Crystal & Space group & Case & Theory & Cell volume per atom [A^3/atom] \\
\hline
SrTe & P63/mmc & under 1.5 GPa & PET-MAD-S 1.6 (machine-learned potential) & 36.5 \\